Calculated properties

Task: estimate the rev-vdW-DF2 result for Al(acac)Cl adsorbed on Al-terminated RuAl(100) (acac: acetylacetonate).
Answer: longest carbon-oxygen bond length in the adsorbate 1.50 Å and d(Al–Cl) in the adsorbate 2.15 Å

Q: What does LAK on r2SCAN geometries give for an O atom (neighbours Ga at 1.81 Å (which has 4 O), Ga at 1.90 Å (3 O), Ga at 1.97 Å (5 O); 3.77 Å from the defect) at an O vacancy holding one H (charge 0; as H on metal; the missing O was bonded to 3 Ga; nearest metals Ga at 1.8 Å, Ga at 1.9 Å, Ga at 2.8 Å, Ga at 2.9 Å and Zn at 3.4 Å) in Ga-Zn-O in the amorphous phase (Ga:Zn at. ratio 5:1) (remark: a learned potential made the glass; the structure isn't a minimum in HSE06; this form is never the stable one in HSE06)?
A: The l = 0 component of the spin population in the atom's PAW augmentation sphere is 0.010 electrons and the α minus β p-electron population in the atom's PAW sphere is 0.082 electrons.

Q: What does r2SCAN+rVV10 give for the reaction Ru(EtCp)2 → C14H17Ru* + H* (by C-H scission; Ru(EtCp)2 = bis(ethylcyclopentadienyl)ruthenium) at a full inhibitor layer of 3-hexyne (bound by hexyne → C6H9* + ½ H2; 3.4 per nm²) on pristine W(110) (slab cell with a surface area of 1.48 nm²) (remark: not checked against measurements)?
A: The reaction energy from the separated reactants to the adsorbed products is 0.64 eV.

Task: estimate the transition-state theory on ωB97M-V//r2SCAN+rVV10 result for the reaction O-H* + SiMe3(OMe) → O-SiMe3* + MeOH (SiMe3(OMe) = methoxytrimethylsilane) on methylated a-SiO2 representing SiOCH, with surface densities of 2.8 nm⁻² for Si-CH3 and 1.4 nm⁻² for OH (supercell area 1.45 nm², p_gas = 10 Pa) (remark: not checked against measurements; one patch of a glass that a learned potential made; the slab may have a lower form).
Answer: Arrhenius desorption energy E_des of the gaseous product, T = 250 °C 0.36 eV and log10 k in s⁻¹ for the product desorption step at 250 °C 12.4

Q: What does r2SCAN+rVV10//rev-vdW-DF2 give for SiCl2CH3* dissociation to SiClCH3* + Cl* at the (111) surface of nickel (remark: not checked against measurements)?
A: The ΔE of reaction with adsorbates at infinite separation is -0.63 eV.

Q: What does ωB97X-D3(BJ) give for the bimolecular gas-phase exchange RhCl3 + Al(C2H5)3 → Rh(C2H5)Cl2 + Al(C2H5)2Cl (remark: a ground state's spin is unsure)?
A: The ΔS of reaction at 1 bar and 298 K is -5.3 J/(mol K) and the zero-point vibrational energy contribution to the heat of reaction is 4.3 kJ mol⁻¹.

Q: What does detailed balance with unit sticking on optB88-vdW//rev-vdW-DF2 give for the cyclic adsorbate cyclo[CH2CH2CH2CH2CH2CH2] on a Rh(111) slab (remark: the same calculation in rev-vdW-DF2 missed its lab check on binding energies)?
A: The log10 of the thermal desorption rate constant k_des in s⁻¹ at 200 °C is 6.5, the log10 of the thermal desorption rate constant k_des in s⁻¹ at 300 °C is 8.0 and the log10 of the thermal desorption rate constant k_des in s⁻¹ at 400 °C is 9.0.

Task: estimate the TASK on r2SCAN geometries result for In-doped SiGe (F-43m, 2.2×10²⁰ cm⁻³, 0.926% of Ge sites substituted) (ordered alloy, periodic dopants in charge state q = 0, undoped lattice parameters from r2SCAN, w/o SOC) (remark: the same calculation in HSE06 missed its lab check).
Answer: calculated ΔEg on doping (host-like band edges) -0.052 eV

Task: estimate the optB88-vdW//rev-vdW-DF2 result for Mo(NO) adsorbed on the Mo(321) surface (remark: the same calculation in rev-vdW-DF2 missed its lab check; a ligand is bound by another atom than usual; some starts fell apart, so it may be short-lived).
Answer: reaction energy to form it from solid molybdenum and gaseous NH3, H2O and H2 0.78 eV

Q: What does HISS give for F-decorated O vacancy near the interface of amorphous HfO2 on amorphous In3GaZn2O8 (2.0 angstroms inside the HfO2 (amorphous) from interface 1) (remark: one site in one model; a lower structure may be missing; not checked against measurements)?
A: The binding energy of F relative to a free F atom (positive if bound), Fermi level at the VBM of amorphous In3GaZn2O8 is 1.74 eV, the fluorine binding energy (positive when bound, relative to the free atom) for a midgap Fermi level in amorphous In3GaZn2O8 is 3.34 eV and the binding energy of F relative to a free F atom (positive if bound), Fermi level at the CBM of amorphous In3GaZn2O8 is 4.93 eV.

Q: What does rev-vdW-DF2//r2SCAN+rVV10 give for the reaction [C2H5O]* + HfCp(NMe2)3 → NMe2* + [C2H5O]Hf(C5H5)(NMe2)2 (HfCp(NMe2)3 = (cyclopentadienyl)tris(dimethylamido)hafnium) at a full inhibitor layer of ethanol (bound by EtOH → C2H5O* + ½ H2; 5.7 per nm²) on pristine Ru(0001) (slab cell with a surface area of 1.57 nm²) (remark: not checked against measurements; a lower path may exist; an inhibitor lifts off the surface, over an unknown barrier; from a constrained structure, not a true saddle)?
A: The TS energy relative to separated reactants is 1.38 eV and the activation barrier relative to the adsorbed state is 1.93 eV.

Q: What does scalar-relativistic ωB97M-V give for a free pair of neutral manganese and palladium atoms (lowest electronic state found, relative to the separated-atom limit) (remark: not checked against measurements)?
A: The interatomic potential at 2 Å is -0.443 eV.